PET-OMAD-S (machine-learned potential) predicts that orthorhombic lanthanum bismuth selenide La₃Bi₂Se [#71] has a bulk elastic modulus of 51 GPa.

PET-OMat-S (machine-learned potential) gives tetragonal scandium titanium tin nitride Sc₂TiSnN [#123] a bulk elastic modulus of 111 GPa.

HSE gives hexagonal yttrium zirconium copper germanide YZrCu₂Ge₂ [#187] a bulk elastic modulus of 102 GPa.

HSE06+D3(BJ) predicts that monoclinic InSiS₃ [#12] has a bulk elastic modulus of 38 GPa.

GGA-PBEsol gives cubic palladium silver boride Pd₆Ag₂B [#225] a bulk elastic modulus of 176 GPa.

PET-OMAD-S (machine-learned potential) predicts that hexagonal titanium palladium indium carbide Ti₄PdInC₂ [#187] has a bulk elastic modulus of 147 GPa.

PET-OMAD-S (machine-learned potential) predicts that Ni5PdSn2 [I4/mmm] has a bulk elastic modulus of 179 GPa.

GGA-PBEsol gives hexagonal intermetallic ZrPd₂Mg [#194] a bulk elastic modulus of 132 GPa.